[r2SCAN+U] orthorhombic Fe2SrO5 (#55): volume = 13 Å³/atom
[r2SCAN+rVV10] trigonal TiGaAsO6 (#150): volume = 10 Å³/atom
[r2SCAN+rVV10] Ba2GaSe3 (P21): density = 5.26 g/cm³, energy above competing phases = 15 meV/atom, cohesive energy = 4.42 eV/atom
[HSE06+D3] hexagonal cadmium telluride (#186): bulk modulus in HSE06 = 46 GPa, shear modulus in HSE06 = 13 GPa, Young's modulus in HSE06 = 37 GPa, mean sound speed = 1.69 km/s, shear modulus of the softest plane and direction = 11.2 GPa [experimental value: CdTe (F-43m): shear modulus 14 GPa (polycrystal, 298 K), Young's modulus 38.4 GPa; CdTe (zincblende, F-43m): bulk modulus 42 GPa]